First-principles data

lithium strontium nitride LiSrN (P4_2/mmc) | r²SCAN | shear modulus: 29 GPa | Young's modulus: 76 GPa
ZnWO4 (P2/c) | r²SCAN+rVV10 | shear modulus: 60 GPa | Young's modulus: 161 GPa
Ce2W2Si2C (C2/m) | r²SCAN | shear modulus: 68 GPa | Young's modulus: 172 GPa
lead manganese chromium oxide Pb2Mn2CrO9 (P-1) | r²SCAN+U | shear modulus: 34 GPa | Young's modulus: 88 GPa
TiTaSbO6 (Cc) | r²SCAN+U | shear modulus: 69 GPa | Young's modulus: 174 GPa
niobium cobalt germanide Nb2Co3Ge (P6_3/mmc) | GGA-PBEsol | shear modulus: 113 GPa | Young's modulus: 292 GPa
ordered RbMg0.5Zn0.5F3 (Fm-3m) | r²SCAN | shear modulus: 44 GPa | Young's modulus: 112 GPa
NbTe5 (Cmcm) | r²SCAN+D4 | shear modulus: 8 GPa | Young's modulus: 22 GPa
ordered Mg0.2Zn0.8S (I-4) | r²SCAN | shear modulus: 32 GPa | Young's modulus: 83 GPa
Ag1 Al1 P2 S6 (C2) | r²SCAN+D4 | shear modulus: 20 GPa | Young's modulus: 49 GPa
V3SiC2 (P63/mmc) | r²SCAN | shear modulus: 134 GPa | Young's modulus: 338 GPa
ScZr3 intermetallic (P6_3/mmc) | r²SCAN | shear modulus: 47 GPa | Young's modulus: 118 GPa
ScPdGa intermetallic (Pnma) | r²SCAN | shear modulus: 35 GPa | Young's modulus: 96 GPa
Cd2 O1 S1 (Pna2_1) | r²SCAN+rVV10 | shear modulus: 15 GPa | Young's modulus: 43 GPa
rubidium cobalt fluoride Rb3CoF6 (Fm-3m) | r²SCAN+rVV10 | shear modulus: 15 GPa | Young's modulus: 41 GPa
Ba2SnS4 (P21/c) | r²SCAN | shear modulus: 12 GPa | Young's modulus: 33 GPa
cesium mercury telluride Cs2HgTe (Fm-3m) | r²SCAN | shear modulus: 7 GPa | Young's modulus: 17 GPa
N1 O2 Ti6 (P-31m) | r²SCAN | shear modulus: 102 GPa | Young's modulus: 263 GPa
ThAg2Cd intermetallic (Fm-3m) | r²SCAN | shear modulus: 21 GPa | Young's modulus: 59 GPa
HfNiAl intermetallic (P-62m) | r²SCAN+rVV10 | shear modulus: 82 GPa | Young's modulus: 210 GPa
magnesium indium sulfide Mg3In2S6 (C2/m) | r²SCAN | shear modulus: 42 GPa | Young's modulus: 103 GPa
Hf2Zr3N4 (C2/m) | r²SCAN+rVV10 | shear modulus: 121 GPa | Young's modulus: 309 GPa
yttrium rhodium telluride Y5Rh2Te2 (Cmce) | r²SCAN | shear modulus: 26 GPa | Young's modulus: 69 GPa
neodymium nickel silicide Nd3Ni4Si4 (Immm) | r²SCAN | shear modulus: 62 GPa | Young's modulus: 157 GPa